Simulation summary

Formula & Space group & Functional & Calculated Eg (direct) [eV] \\
\hline
Ca1 K1 Sb1 & P4/nmm & HSE06 & 2.43 \\